DFT results

When the reaction Hf-O-H* + LaCp3 → Hf-O-La(C5H5)2* + CpH (next cycle's ligand exchange; following O-H* + HfCl4 → O-HfCl3* + HCl and then O-HfCl3* + H2O → O-HfCl2(OH)* + HCl and then O-HfCl2(OH)* + H2O → O-HfCl(OH)2* + HCl and then O-HfCl(OH)2* + H2O → O-Hf(OH)3* + HCl; the grafted Hf is bonded to one O and one OH of the surface) on alpha-cristobalite SiO₂ (101) surface, single silanol coverage 4.9 /nm² (surface cell area 1.63 nm²) is calculated with HSE06-D3(BJ)//r²SCAN+rVV10 (remark: r2SCAN+rVV10 missed its lab check on barriers), the activation barrier relative to the adsorbed state is 0.80 eV, the ΔE_TS with reactants at infinite separation as reference is -0.73 eV, the ΔE‡_rev (adsorbed products) is 0.60 eV and the overall energy barrier including desorption (largest rise from any state to a later one) is 1.16 eV.
We ran optB88-vdW//r²SCAN+rVV10 on the reaction PH3 → PH2* + H* on p(2×2) asymmetric-dimer structure of clean Si(100) (1.18 nm² surface unit cell) (remark: r2SCAN+rVV10 missed its lab check on barriers; a lower path may exist) and found that its activation energy from the adsorbed state is 0.44 eV and its ΔE‡ relative to the separated reactants is -0.71 eV.